{"compound": "clean Cu(111)", "system": "MoCl5 adsorbed on a full inhibitor layer of butanethiol (bound by BuSH → C4H9S* + ½ H2; 6.1 per nm²), less one molecule per cell,, in-plane cell area 1.48 nm²", "method": "r2SCAN+rVV10", "remark": "it binds more strongly between the inhibitors; the adsorbed precursor is ionized, so this holds only at about one per cell", "d(Cl_mol···H_inh), shortest [angstrom]": 2.80, "Mo height of the precursor above the pristine layer's top heavy atom [angstrom]": 1.7, "net Bader charge of the adsorbed molecule [e]": -0.71}
{"compound": "clean Mo(110)", "system": "MoCl5 adsorbed on a full inhibitor layer of C6H6 (bound by C6H6 → C6H5* + ½ H2; 2.6 per nm²), in-plane cell area 1.54 nm²", "method": "r2SCAN+rVV10", "remark": "the adsorbed precursor is ionized, so this holds only at about one per cell", "d(Cl_mol···H_inh), shortest [angstrom]": 2.58, "Mo height of the precursor above the pristine layer's top heavy atom [angstrom]": 3.0, "net Bader charge of the adsorbed molecule [e]": -0.86}
{"compound": "clean W(110)", "system": "MoCl5 adsorbed on a full inhibitor layer of butylphosphonic acid (bound by BuPO3H2 → PC4H10O3* + ½ H2; 5.4 per nm²), in-plane cell area 1.48 nm²", "method": "r2SCAN+rVV10", "remark": "the adsorbed precursor is ionized, so this holds only at about one per cell", "d(Cl_mol···H_inh), shortest [angstrom]": 2.72, "Mo height of the precursor above the pristine layer's top heavy atom [angstrom]": 2.0, "net Bader charge of the adsorbed molecule [e]": -0.74}
{"compound": "a-HfO2 (6.7 OH/nm²)", "system": "MoCl5 adsorbed on a full inhibitor layer of aniline (bound by aniline + OH* → C6H6N* + H2O; 4.2 per nm²), in-plane cell area 1.19 nm²", "method": "r2SCAN+rVV10", "remark": "one patch of a glass that a learned potential made; the adsorbed precursor is ionized, so this holds only at about one per cell", "d(Cl_mol···H_inh), shortest [angstrom]": 2.75, "Mo height of the precursor above the pristine layer's top heavy atom [angstrom]": 1.0, "net Bader charge of the adsorbed molecule [e]": -0.54}
{"compound": "clean TiN(100)", "system": "MoCl5 adsorbed on a full inhibitor layer of aniline (bound by aniline → C6H6N* + ½ H2; 4.5 per nm²), less one molecule per cell,, in-plane cell area 1.78 nm²", "method": "r2SCAN+rVV10", "remark": "the adsorbed precursor is ionized, so this holds only at about one per cell", "d(Cl_mol···H_inh), shortest [angstrom]": 2.71, "Mo height of the precursor above the pristine layer's top heavy atom [angstrom]": 1.1, "net Bader charge of the adsorbed molecule [e]": -0.81}
{"compound": "a-TiO2 (4.1 OH/nm²)", "system": "HfCl4 adsorbed on a full inhibitor layer of butylphosphonic acid (bound by BuPO3H2 + OH* → PC4H10O3* + H2O; 3.4 per nm²), less one molecule per cell,, in-plane cell area 1.46 nm²", "method": "r2SCAN+rVV10", "remark": "a better pose may have been missed; one patch of a glass that a learned potential made; the reference layer relaxed to a lower form", "d(Cl_mol···H_inh), shortest [angstrom]": 2.14, "d(Hf_mol···O_inh), shortest [angstrom]": 2.10, "Hf height of the precursor above the pristine layer's top heavy atom [angstrom]": 1.6, "net Bader charge of the adsorbed molecule [e]": -0.06}